CaB2O4 in Pbcn / r²SCAN0 (remark: without LO-TO splitting) / highest optical phonon frequency at Γ: 1654 cm-1